First-principles data

GGA-PBEsol gives ZnHg₃Se₂TeS (Pm) (ε_biax = +2% in the (001) plane) an a-axis lattice constant of 7.548 Å, a b-axis length of 4.361 Å, a c lattice constant of 7.344 Å, a D_calc of 7.216 g/cm³, a mean nearest-neighbour distance of 2.564 Å and a shortest Te nearest-neighbour distance of 2.749 Å.